First-principles data

Q: What does DFT-PBEsol give for the band of the Si-N stretch of NH2 bonded to Mo and Si (mixed with the motion of the slab's own bonds; one mode per cell) at the reacting site after the step Mo(CO)6 → Mo(CO)5* + CO on β-Si3N4(0001) with surface densities of 6.0 nm⁻² for NH2 and 6.0 nm⁻² for NH (slab model with a cell area of 1.5 nm²) (remark: not checked against measurements; the product may have lower forms)?
A: The infrared band strength per cell for out-of-plane polarisation is 61 km/mol.

Task: estimate the PBEsol ΔSCF on r2SCAN+rVV10 geometries result for an O atom (in HOZn; bonded to H and Zn, and to Zn of the surface; accepting an H bond from O) of the adsorbed product of the step O-ZnEt* + H2O → O-Zn(OH)* + C2H6 (earlier: ZnEt2 binds at O-H and loses Et as C2H6) on hydroxylated (0001) slab of wurtzite ZnO (bridging OH: 5.6 nm⁻²) (coverage 0.92 × 10¹⁴ cm⁻²) (remark: not checked against measurements; the slab has an unscreened polarization field; the product may have lower forms).
Answer: O 1s XPS peak shift in binding energy, referenced to O with 2 bonded H neighbours in H2O vapour -5.24 eV

Q: What does HSE06 on r2SCAN geometries give for an O atom (bonded to 1 In and 3 Zn; 3.41 Å from the defect) at interstitial H (charge +1; as a hydroxyl; nearest metals Zn at 2.3 Å, Ga at 2.5 Å, Zn at 2.5 Å, In at 2.6 Å and Zn at 2.9 Å) in amorphous In-Ga-Zn oxide (In:Ga:Zn = 1:1:4) (remark: such values missed their lab check; a learned potential made the glass; includes a lasting rearrangement of the glass)?
A: The ¹⁷O NMR quadrupolar coupling parameter C_Q is -2.78 MHz.

Task: estimate the ωB97M-V/C-PCM//B3LYP-D4 result for the aqueous cleavage of the Si-N bond of Si(NH2)3-NHSiH3 (a cluster model of silicon nitride) by acetic acid (3 additional explicit water molecules, 1 M etchant, associative mechanism) (remark: this method missed its lab check).
Answer: G_rel of the 3rd intermediate (adduct, T = 25 °C, zero at isolated reactants) -1.5 kJ mol⁻¹, ΔG(INT4) vs. separated reactants (adduct, 25 °C) 49.1 kJ mol⁻¹, free energy of intermediate 5 (adduct) at 25 °C with respect to the separated reactants 26.2 kJ mol⁻¹, Gibbs free energy of TS6 (Si-N bond cleavage) relative to the separated reactants at 25 °C 36.0 kJ mol⁻¹ and relative Gibbs energy of the post-reaction complex (25 °C, separated reactants as zero) -37.9 kJ mol⁻¹

Q: What does LAK on r2SCAN geometries give for an O atom (neighbours Zn at 2.04 Å (which has 4 O), In at 2.11 Å (4 O), In at 2.16 Å (5 O), In at 2.22 Å (6 O); 3.15 Å from the defect) at an O vacancy (charge +1; the missing O was bonded to 1 In and 2 Ga; nearest metals Ga at 2.2 Å, In at 2.3 Å, Ga at 2.9 Å, In at 2.9 Å and Zn at 3.6 Å) in InGaZnO4 with an amorphous structure (remark: not checked against measurements; a learned potential made the glass; this form is never the stable one in HSE06)?
A: The contact hyperfine parameter for O-17 is -44.2 MHz, the ¹⁷O hyperfine principal value (smallest in magnitude) is -33.9 MHz, the ¹⁷O hyperfine principal value (intermediate in magnitude) is -34.2 MHz and the principal ¹⁷O hyperfine coupling constant of largest magnitude is -64.4 MHz.

Q: What does DFT-r2SCAN give for an In atom (bonded to 6 O; 3.76 Å from the defect) at interstitial H (charge -1; as a hydroxyl; nearest metals In at 2.6 Å, In at 2.6 Å, In at 2.8 Å, In at 2.9 Å and In at 3.0 Å) in In2O3 with an amorphous structure (remark: not checked against measurements; a learned potential made the glass; it may ionize in a larger cell; metals trap two of the electrons, and in HSE06 such forms are almost never as stable as charge +1; includes a lasting rearrangement of the glass; without the cell's charged background, about 0.2 eV higher per unit of positive charge; with the core hole its sign may differ)?
A: The In 1s XPS binding energy shift (initial-state approximation) referenced to the mean of all In sites in the defect-free film is 0.36 eV and the initial-state In 1s core-level binding energy shift relative to the same atom in the defect-free structure is 0.09 eV.

Q: What does rev-vdW-DF2//r2SCAN+rVV10 give for the reaction O-H* + HfCp(NMe2)3 → O-Hf(C5H5)(NMe2)2* + HNMe2 (HfCp(NMe2)3 = (cyclopentadienyl)tris(dimethylamido)hafnium) at a full inhibitor layer of iodoethane (bound by EtI → C2H5* + I*; 1.7 per nm²) on a-HfO2 (6.7 OH/nm²) (1.19 nm² periodic slab model) (remark: not checked against measurements; one patch of a glass that a learned potential made)?
A: The overall reaction energy, separated reactants to separated products is -0.85 eV.

Task: estimate the DFT-r2SCAN result for Hf0.5Zr0.5O2 (Pca2₁) doped with Ge at 6.25% of the cation sublattice (biaxially strained (-1%) (111) film, single Hf15Zr15Ge2O64 SQS, coherent polarization reversal, O-crossing path through Pbcm (cation planes traversed)) (remark: not checked against measurements).
Answer: ferroelectric switching energy barrier 167.3 meV per formula unit, energy difference between the reversed and initial states at fixed dopant positions -4.1 meV per formula unit and ferroelectric polarization Ps along c, half of the total reversal 2P_s 78.1 μC/cm²

Task: estimate the r2SCAN+rVV10 result for a wurtzite-phase AlN(0001) layer between two aluminum (001) contacts held at the same potential (8 cation monolayers numbered in the direction of the polarization, single-domain state, abrupt contacts to face-centred cubic Al strained onto the film) (remark: not checked against measurements; an electrode reconstructed).
Answer: DOS at the Fermi level in cation layer 7 0.0018 per eV per cation and DOS at the Fermi level in cation layer 8 0.019 per eV per cation

Task: estimate the r2SCAN+rVV10 result for WF6 adsorbed on α-cristobalite SiO2(101) with 4.9 F per nm² (undissociated, 0.61 molecules/nm²).
Answer: slab deformation energy 0.01 eV, adsorbate distortion energy 0.01 eV, ΔE_int of the deformed adsorbate and slab -0.35 eV and nonlocal vdW term of the adsorption energy -0.22 eV

Task: estimate the rev-vdW-DF2 result for surface-bound SiH3 on the (211) facet of rhodium (periodic surface cell of 1.07 square nanometres) (remark: at best metastable in rev-vdW-DF2).
Answer: work function of the adsorbate-covered surface at 0.9 per nm² 5.06 eV and q_Bader per adsorbate (average, 0.9 nm⁻²) 0.66 e

Task: estimate the r2SCAN+rVV10//rev-vdW-DF2 result for the dissociation of adsorbed CH3CCH into adsorbed CH3CC and H on Ir(111) (remark: not checked against measurements).
Answer: ΔE_rxn (species adsorbed separately) 0.39 eV

Q: What does r2SCAN+rVV10 give for one Mo atom on free-standing monolayer 1H-MoTe2 with O in place of one Te of the upper face (at the transition state for passing through)?
A: The height relative to the layer mid-plane (negative below) is -2.45 Å, the QTAIM charge of Mo is 0.50 e, the local magnetic moment on the Mo atom from Hirshfeld partitioning is 2.88 μ_B, the M_tot is 4 μ_B, the shortest Mo-Te distance is 2.53 Å and the nearest-neighbor Mo-Mo distance is 2.89 Å.

Q: What does LAK on r2SCAN geometries give for an In atom (with a share of the trapped electrons; neighbours O at 2.14, 2.17, 2.19 and 2.36 Å; nearest metal Zn at 2.94 Å; 1.86 Å from the defect) at an O vacancy (charge 0; the missing O was bonded to 1 In and 3 Zn; nearest metals Zn at 1.6 Å, Zn at 1.8 Å, In at 1.9 Å, Zn at 3.1 Å and Zn at 3.2 Å) in amorphous In-Zn oxide (In:Zn = 1:3) (remark: such values missed their lab check, which had only other elements; a learned potential made the glass; it may ionize in a larger cell)?
A: The ¹¹⁵In nuclear quadrupole coupling constant (C_Q) is -211 MHz and the asymmetry parameter of the nuclear quadrupole interaction is 0.21.

Q: What does DFT-r2SCAN give for the Lomer dislocation in silicon (Fd-3m) (Burgers vector 1/2⟨110⟩, line along ⟨110⟩, glide plane (001), core structure: 5/7 ring, dipole array with cores 19 Å apart) (remark: not checked against measurements; depends a little on where the elastic correction puts the line; the crystal between the cell's cores is strongly sheared)?
A: The dislocation core energy with the core cutoff radius set to b is 0.137 eV/Å.

Task: estimate the transition-state theory on ωB97M-V//r2SCAN+rVV10 result for the reaction O-[C3H9Si]* + HfCl4 → O-HfCl3* + [C3H9Si]Cl at a full inhibitor layer of (dimethylamino)trimethylsilane (bound by SiMe3(NMe2) + H* → SiC3H9* + C2H7N; 2.7 per nm²) on amorphous Al2O3 with 7.2 OH per nm² (1.11 nm² cell, gas at 10 Pa) (remark: not checked against measurements; one patch of a glass that a learned potential made; the slab has a lower form; with estimated vibrations).
Answer: log10[k(250 °C)/s⁻¹] for the adsorbed precursor state reacting 0.0

Q: What does DFT-PBEsol give for an adatom of aluminum on the Al-terminated (100) facet of RhAl in the CsCl structure (lowest-energy termination, no surface reconstruction) (remark: the same calculation in r2SCAN missed its lab check on pure metals' adatoms; this ideal face wouldn't be stable in equilibrium)?
A: The Em is 0.80 eV and the E_f + Em, stoichiometric, 300 °C is 1.17 eV.

Task: estimate the DFT-HSE06 result for (Li, Y)-codoped w-ZnO with Li on 4.17% and Y on 4.17% of cation sites (fully relaxed, single Zn44Li2Y2O48 SQS, single domain) (remark: not checked against measurements).
Answer: piezoelectric stress constant e33 1.38 C/m², piezoelectric stress constant e31 -0.60 C/m², piezoelectric stress constant e15 -0.43 C/m² and e31,f -1.34 C/m²

Q: What does ωB97M-V/SMD//B3LYP-D4 with no outer waters and a literature proton hydration energy give for the aqueous half-reaction [Fe(C2H5NO2)(OH)(H2O)4]²⁺ + e⁻ ⇌ [Fe(C2H4NO2)(H2O)4]⁺ + H2O (ligand, in any protonation state: glycinate) (remark: this method missed its lab check; the method's mean absolute error on like measurements is 0.49 V)?
A: The E⁰ vs. standard hydrogen electrode is 1.26 V.

Task: estimate the r2SCAN+rVV10//rev-vdW-DF2 result for scission of surface-bound Si(CH3)2 into surface-bound SiCH3 and CH3 on W(110) (remark: not checked against measurements).
Answer: ΔE_rxn (species adsorbed separately) -1.18 eV

Q: What does optB88-vdW//rev-vdW-DF2 give for Al(CH3CH(CH2)CH3)(EtCp) adsorbed on Al/Ni-terminated NiAl(110) (remark: the same calculation in rev-vdW-DF2 missed its lab check)?
A: The ΔEf (vs. Al(s), CH4(g), H2(g)) is 7.70 eV.

Q: What does HSE06 on r2SCAN geometries give for an O atom (bonded to 3 In and 1 Ga at 1.96 to 2.42 Å) in indium gallium oxide (amorphous, 2 In per 1 Ga) (defect-free, melt-quenched sample 2) (remark: such values missed their lab check; a learned potential made the glass)?
A: The ¹⁷O NMR quadrupolar coupling parameter C_Q is 3.76 MHz.

Task: estimate the rev-vdW-DF2//r2SCAN+rVV10 result for the reaction MoCl5 → MoCl4* + Cl* at a full inhibitor layer of butylphosphonic acid (bound by BuPO3H2 → PC4H10O3* + H*; 3.8 per nm²), less one molecule per cell, on bare C54-TiSi2(001) (1.57 nm² cell) (remark: not checked against measurements; an unconfirmed saddle; other bonds change too; the slab has a lower form).
Answer: transition-state energy referenced to the reactants at infinite separation -2.49 eV and TS energy on the inhibited surface relative to that on the uninhibited surface, each at its best site 4.31 eV

Q: What does r2SCAN-D4//ωB97X-D3(BJ) give for the gas-phase ion-pair formation e⁻ + AlMe2(nPr) → AlMe(nPr)⁺ + CH3⁻ + e⁻ (remark: not checked against measurements)?
A: The thermochemical threshold at 0 K is 9.35 eV.